DFT results

formula	space group	system	theory	result
Pd8AuIn2	Immm	-	DFT-PBEsol	average DOS within approximately ±0.4 eV of the Fermi level 0.669 states/eV per atom
BaSi4O9	P-6c2	Zn substituting for Si (6-fold site), 1 in 8	PBEsol+U	M_tot per cell 1.998 μ_B; largest local magnetic moment (spin contribution) 0.194 μ_B